First-principles data

* monoclinic Pd₃CuAgSb (Pm): HISS density of states within about 0.4 eV of the Fermi level 0.262 states/eV per atom
* orthorhombic Hf₄SeS (Amm2): PBEsol density of states within about 0.4 eV of the Fermi level 0.456 states/eV per atom
* HfPtNi4 (F-43m), Pd substituting for Ni, 1 in 16: OFR2 density of states within about 0.4 eV of the Fermi level 1.071 states/eV per atom
* Sr2Pt3Sn (R-3m), K substituting for Sr, 1 in 8: LDA density of states within about 0.4 eV of the Fermi level 0.434 states/eV per atom
* Zr4ZnGa (P4/mcc), neutral Zn-on-Zr antisite, 24-atom cell: LDA (remark: doubtful: the average over energy may be far from the value at the Fermi level itself, and can even change the other way) density of states within about 0.4 eV of the Fermi level 1.086 states/eV per atom
* Fe2RhPd (P4/mmm), In substituting for Pd, 1 in 8: PBEsol density of states within about 0.4 eV of the Fermi level 0.901 states/eV per atom, net spin moment of the cell 0.000 μB, largest spin moment on one atom 2.845 μB
* rhombohedral LaAuGa₂ (R3̄m): mBEEF density of states within about 0.4 eV of the Fermi level 0.443 states/eV per atom
* tetragonal VCo₂Ga₃ (P4/mmm), Si substituting for Ga (13-fold site), substitution level 1/12: PBEsol density of states within about 0.4 eV of the Fermi level 0.680 states/eV per atom, spin polarisation near the Fermi level 3.20 %, net spin moment of the cell 0.972 μB, largest spin moment on one atom 0.156 μB
* tetragonal Sc₂ZnAl (P4/mmm), Y substituting for Sc, 25% Y-doped: PBEsol density of states within about 0.4 eV of the Fermi level 0.627 states/eV per atom
* NiAl7 (Fm-3m), neutral Al vacancy (next to 12 Al), 64-atom cell: HSE06 (remark: doubtful) density of states within about 0.4 eV of the Fermi level 0.380 states/eV per atom
* Ta5Nb2C7 (R-3m), V substituting for Ta (site 2 of 3), 6.67% V: HSEsol density of states within about 0.4 eV of the Fermi level 0.275 states/eV per atom
* tetragonal Mg₂NbRh₄In (P4/mmm), Ga substituting for In, substitution level 1/4: HSE06 density of states within about 0.4 eV of the Fermi level 0.217 states/eV per atom
* tetragonal Cu₄Rh₂Ti₅Al (I4mm): r2SCAN density of states within about 0.4 eV of the Fermi level 0.702 states/eV per atom, spin polarisation near the Fermi level 11.99 %, largest spin moment on one atom 0.835 μB
* Pt5Al3 (Pbam), Ni substituting for Al (next to 2 Al and 10 Pt), 1 in 12: r2SCAN (remark: doubtful: the average over energy may be far from the value at the Fermi level itself, and can even change the other way) density of states within about 0.4 eV of the Fermi level 0.342 states/eV per atom
* SnSiCo6Ge4 (P6/mmm): PBEsol (remark: doubtful) density of states within about 0.4 eV of the Fermi level 0.565 states/eV per atom
* triclinic Hf₈AlGa₃S₂ (P1): r2SCAN density of states within about 0.4 eV of the Fermi level 0.548 states/eV per atom, energy of mixing from Hf4Ga2S and Hf4Al2S in the C2/m structure 3.127 meV/atom
* HfPtNiZn (I-4m2), Sc substituting for Hf, 1 in 8: optPBE-vdW density of states within about 0.4 eV of the Fermi level 0.459 states/eV per atom
* tetragonal Sn₄BiTe₅ (I4/m), Se substituting for Te (next to 1 Bi and 5 Sn), substitution level 1/15: LDA density of states within about 0.4 eV of the Fermi level 0.377 states/eV per atom
* monoclinic MoPAs (C2/m), neutral antisite Mo on the As sublattice, calculated in a cell of 36 atoms: r2SCAN-L density of states within about 0.4 eV of the Fermi level 0.415 states/eV per atom
* rhombohedral SrMo₈C₉ (R3m), dopants close together: PBEsol density of states within about 0.4 eV of the Fermi level 0.403 states/eV per atom, interaction energy of the pair (negative for attraction) -3.355 eV
* trigonal TaSn₂S₃Se₃ (P3m1), Br substituting for Se (site 1 of 3), 8.33% Br-doped: HSE06+D3(BJ) density of states within about 0.4 eV of the Fermi level 0.260 states/eV per atom
* hexagonal Mg₃Ga (P6̄m2), neutral H in an interstitial position, calculated in a cell of 48 atoms: HSE06 (remark: doubtful) density of states within about 0.4 eV of the Fermi level 0.352 states/eV per atom
* monoclinic Zr₄Ga₂BC (P2/m): PBEsol density of states within about 0.4 eV of the Fermi level 0.494 states/eV per atom, energy of mixing from Zr2GaC and Zr2GaB in the R-3m structure 2.484 meV/atom
* W4MoGe5Si5 (P1), As substituting for Ge (next to 2 Ge, 3 Si and 5 W), 1 in 10: HSE06 density of states within about 0.4 eV of the Fermi level 0.130 states/eV per atom